First-principles data

We ran HSE06 on SrCa2LaNiFeNb2O12 (Cc) and found that its theoretical minimum direct energy gap is 2.82 eV.

We ran r2SCAN+rVV10 on ScB₃S₆ (P31c, #159) and found that its theoretical minimum direct energy gap is 2.59 eV.

When BiAl₃Te₃ (Cmc2₁, #36) is calculated with r2SCAN+rVV10, the theoretical minimum direct energy gap is 1.21 eV.

When YBeVO4 (P21/m) is calculated with HSE06, the theoretical minimum direct energy gap is 3.13 eV.